{"formula": "AlMg₂NaS₄", "sg": "I-42m", "xc": "hybrid DFT (HSE06)", "min. optical phonon freq. at Γ (imag. as negative) [1/cm]": 115.2}
{"formula": "Au₂Mn", "sg": "I4/mmm", "case": "in the TiAu₂ lattice", "xc": "hybrid DFT (HSE06)", "min. optical phonon freq. at Γ (imag. as negative) [1/cm]": 103.6}